First-principles data

[r²SCAN] Na4Be4As3P (I4mm) (remark: doubtful): conduction-band effective mass = 0.48 m_e
[HSE06] GaNaSe2 (P-3m1, trigonal): formation energy from the elements = -0.84 eV per atom
[LDA] AuIr3 (R-3m, rhombohedral), (0001) plane strained biaxially by +2%: volume = 14.9 Å^3/atom
[r²SCAN] ordered SrS0.5Se0.5 (R-3m, rhombohedral): lowest zone-centre optic mode frequency (negative when imaginary) = 102.2 cm-1, orientation-averaged phonon thermal conductivity at 300 K = 7.184 W/m-K, κL (⊥ c, 300 K) = 7.129 W/m-K, c-axis component of the lattice thermal conductivity tensor at 300 K = 7.296 W/m-K, orientation-averaged phonon thermal conductivity at 300 K for isotopically pure material = 7.340 W/m-K